Computed values

Rb$_2$SICl$_3$Br$_2$ (Fmm2) by DFT (PBEsol) => mean electronic dielectric constant ε$_∞$ 4.763, static refractive index n(0) averaged over directions 2.183
intermetallic IrCu$_3$Ag$_2$ (P-3m1) by r2SCAN meta-GGA => lowest zone-center optical phonon frequency (negative if imaginary) 42.37 cm⁻¹